First-principles data

Task: estimate the HSE06+D3(BJ) result for C7H4Br2O [P21/m].
Answer: formation energy -0.05 eV atom⁻¹